A neutral S vacancy defect (v(S)) (site 2 of 4) in monoclinic ordered Mg₀.₄Zn₀.₆S₀.₈Se₀.₂ (Cm, No. 8) (simulation box of 30 atoms) was studied in HSE06, where its avg. 1NN radial relaxation around the defect (+ outward, − inward) equals -0.182 Å and its largest atomic shift in the host crystal equals 0.670 Å.
Within r2SCAN, a neutral Ni antisite on the Ga site (Ni(Ga)) in tetragonal Ga₂Ni₉As (P4/mmm, No. 123) (simulation box of 48 atoms) is found to have an avg. 1NN radial relaxation around the defect (+ outward, − inward) of -0.022 Å and a largest atomic shift in the host crystal of 0.026 Å.